Computed values

Crystal, Case, Theory, Remark, Zr 3d chemical shift relative to the same atom in the absence of the defect [eV]
monoclinic ZrO2(010) between TiN(001) electrodes with 5.5 more O per nm², Zr atom (bonded to 8 O at 2.07 to 2.50 Å; 4.0 Å from the defect's centre; 3.1 Å into the monoclinic ZrO2(010) from the electrode's outer plane) at C on O's site (0.8 Å outside the electrode's outer plane) in a stack, LAK ΔSCF on r2SCAN geometries, "atoms' shifts narrowly missed their lab check; one small model of the interface; includes a wider rearrangement of the stack; atoms move off their sites; without the defect, a final state screened by an electron from the metal, up to 1 eV under the poorly screened one; a final state screened by an electron from the metal, up to 1 eV under the poorly screened one", 0.15